Rb2TaTe3 (space group P-1) was studied in r2SCAN+rVV10, where its C45 equals -0.2 GPa, its C46 equals 0.9 GPa and its C56 equals 0.5 GPa. Within DFT-r2SCAN, Cu₂CoGeS₄ (space group I4̄2m) is found to have a C11 of 115 GPa, a C12 of 71.5 GPa, a C13 of 66.5 GPa, a C33 of 115 GPa, a C44 of 50.3 GPa and a C66 of 55.9 GPa. KPrTe₄ (space group P4/nbm) was studied in r2SCAN+rVV10, where its C11 equals 63.1 GPa, its C12 equals 35.4 GPa, its C13 equals 13.0 GPa, its C33 equals 35.5 GPa, its C44 equals 14.3 GPa and its C66 equals 40.1 GPa. Within r2SCAN+rVV10, Ca2YAgSe4 (space group P2/m) is found to have a C46 of 8.5 GPa. Fe₂Ni₈Pd (space group C2/m) was studied in DFT-r2SCAN, where its C46 equals -1.0 GPa. Within r2SCAN+rVV10, Rb₄Ag₂SbP (space group Amm2) is found to have a C11 of 28.7 GPa, a C12 of 7.0 GPa, a C13 of 22.1 GPa, a C22 of 44.4 GPa, a C23 of 11.1 GPa and a C33 of 38.3 GPa. MgTaB₄ (space group Immm) was studied in DFT-r2SCAN, where its C44 equals 183 GPa, its C55 equals 207 GPa and its C66 equals 264 GPa. Within DFT-r2SCAN, SrLaPd4Si4 (space group P4/mmm) is found to have a C11 of 186 GPa, a C12 of 67.5 GPa, a C13 of 86.5 GPa, a C33 of 169 GPa, a C44 of 65.2 GPa and a C66 of 42.3 GPa. Within DFT-r2SCAN, Sr₃Pt₇B₂ (space group R3̄m) is found to have a C11 of 243 GPa, a C12 of 93.6 GPa, a C13 of 84.4 GPa, a C33 of 243 GPa, a C44 of 47.8 GPa and a C14 of 7.0 GPa. Within r2SCAN+rVV10, La₄GeP₂Se (space group P2/m) is found to have a C44 of 56.3 GPa, a C55 of 57.5 GPa, a C66 of 43.7 GPa, a C15 of -20.6 GPa, a C25 of 20.4 GPa and a C35 of -2.3 GPa. Within DFT-r2SCAN, Na2Si3O7 (space group C2/c) is found to have a C44 of 73.1 GPa, a C55 of 46.3 GPa, a C66 of 76.5 GPa, a C15 of -20.1 GPa, a C25 of 16.2 GPa and a C35 of -10.3 GPa. Within DFT-r2SCAN, SrZnB₂O₅ (space group C2) is found to have a C44 of 14.6 GPa, a C55 of 40.8 GPa, a C66 of 40.9 GPa, a C15 of -25.6 GPa, a C25 of 11.3 GPa and a C35 of 9.2 GPa. CaLaCo4As4 (space group P4/mmm) was studied in DFT-r2SCAN, where its C11 equals 206 GPa, its C12 equals 37.1 GPa, its C13 equals 76.0 GPa, its C33 equals 98.6 GPa, its C44 equals 64.4 GPa and its C66 equals 60.8 GPa. Within DFT-r2SCAN, ZrRh₃B (space group Pm3̄m) is found to have a C11 of 420 GPa, a C12 of 144 GPa and a C44 of 88.2 GPa. Within DFT-r2SCAN, BiIn2RuO8 (space group Cmmm) is found to have a C11 of 377 GPa, a C12 of 30.3 GPa, a C13 of 133 GPa, a C22 of 282 GPa, a C23 of 123 GPa and a C33 of 374 GPa. Within r2SCAN+U, Ni₃OF₅ (space group P1) is found to have a C11 of 140 GPa, a C12 of 110 GPa, a C13 of 98.2 GPa, a C22 of 167 GPa, a C23 of 91.1 GPa and a C33 of 201 GPa.